Computed values

| formula | case | functional | remark | result |
|---|---|---|---|---|
| bare (001)-oriented monoclinic HfO2 surface | ordered monolayer of the thiol C10H5F17S (R-SH → RS* + H*, R = 1H,1H,2H,2H-perfluorodecyl, H* on a surface anion), grafting density 1.9 molecules/nm², 1 per simulation cell | optB88-vdW on rev-vdW-DF2 geometries | not checked against measurements | reaction energy per molecule relative to the uncoated surface and gas-phase molecules (negative = favorable) -2.86 eV |
| clean Cu(100) single-crystal surface | ordered monolayer of the phosphonic acid C4H11O3P (R-PO(OH)2 → RPO3* + H2, R = butyl), grafting density 3.94 molecules/nm², 1 per simulation cell | BEEF-vdW on rev-vdW-DF2 geometries | not checked against measurements | reaction energy per molecule relative to the uncoated surface and gas-phase molecules (negative = favorable) -1.09 eV; φ (uncoated substrate) 4.73 eV |
| pristine anatase TiO2(101) | ordered monolayer of the sulfonic acid C4H10O3S (R-SO3H → RSO3* + H*, R = butyl, H* on a surface anion), grafting density 5.17 molecules/nm², 2 per simulation cell | BEEF-vdW on rev-vdW-DF2 geometries | not checked against measurements | reaction energy per molecule relative to the uncoated surface and gas-phase molecules (negative = favorable) -1.16 eV |
| hydroxylated α-Al2O3(0001) (15.3 bridging OH/nm²) | ordered monolayer of the silanetriol C11H26O3Si (O-H* + R-Si(OH)3 → O-Si(OH)2R* + H2O, R = undecyl), grafting density 3.41 molecules/nm², 2 per simulation cell | rev-vdW-DF2 | not checked against measurements; the silanes aren't cross-linked | reaction energy per molecule relative to the uncoated surface and gas-phase molecules (negative = favorable) -1.24 eV; SAM formation energy per area vs the unfunctionalized surface and gas-phase precursor (favorable when negative) -4.2 eV/nm² |
| bare (111) surface of Cu2O | ordered monolayer of the carboxylic acid C13H10O2 (R-COOH → RCOO* + H*, R = biphenyl-4-yl, H* on a surface anion), grafting density 3.23 molecules/nm², 1 per simulation cell | optB88-vdW on rev-vdW-DF2 geometries | not checked against measurements; a non-stoichiometric surface may be more stable; protons moved, so the layer isn't quite the equation's product; includes a rearrangement of the surface | reaction energy per molecule relative to the uncoated surface and gas-phase molecules (negative = favorable) -2.47 eV |
| bare (100) surface of TiN | ordered monolayer of the phosphonic acid C2H7O3P (R-PO(OH)2 → RPO3H* + ½ H2, R = ethyl), grafting density 3.74 molecules/nm², 1 per simulation cell | optB88-vdW on rev-vdW-DF2 geometries | not checked against measurements | reaction energy per molecule relative to the uncoated surface and gas-phase molecules (negative = favorable) -3.41 eV |
| clean W(110) single-crystal surface | ordered monolayer of the alkyne C20H38 (R-C≡CH → RCC* + ½ H2, R = octadecyl), grafting density 4.04 molecules/nm², 2 per simulation cell | BEEF-vdW on rev-vdW-DF2 geometries | not checked against measurements | reaction energy per molecule relative to the uncoated surface and gas-phase molecules (negative = favorable) -4.31 eV; φ (uncoated substrate) 5.05 eV |
| bare Mo(110) | ordered monolayer of the thiol C10H5F17S (R-SH → RS* + ½ H2, R = 1H,1H,2H,2H-perfluorodecyl), 2.86 molecules per nm², 1 per cell | rev-vdW-DF2 | not checked against measurements | reaction energy per molecule relative to the uncoated surface and gas-phase molecules (negative = favorable) -3.17 eV; SAM formation energy per area vs the unfunctionalized surface and gas-phase precursor (favorable when negative) -9.1 eV/nm²; φ (uncoated substrate) 4.85 eV |
| clean Ru(0001) single-crystal surface | ordered monolayer of the alkyne C20H38 (R-C≡CH → RCC* + ½ H2, R = octadecyl), grafting density 4.54 molecules/nm², 2 per simulation cell | BEEF-vdW on rev-vdW-DF2 geometries | not checked against measurements | reaction energy per molecule relative to the uncoated surface and gas-phase molecules (negative = favorable) -3.04 eV; φ (uncoated substrate) 5.23 eV |
| α-SiO2(0001) (quartz) bearing 9.7 geminal Si-OH groups per nm² | ordered monolayer of the aminosilane C16H21NSi (O-H* + R-SiMe2(NMe2) → O-SiMe2R* + HNMe2, R = biphenyl-4-yl), grafting density 2.44 molecules/nm², 2 per simulation cell | optB88-vdW on rev-vdW-DF2 geometries | not checked against measurements; includes a rearrangement of the surface | reaction energy per molecule relative to the uncoated surface and gas-phase molecules (negative = favorable) -1.36 eV |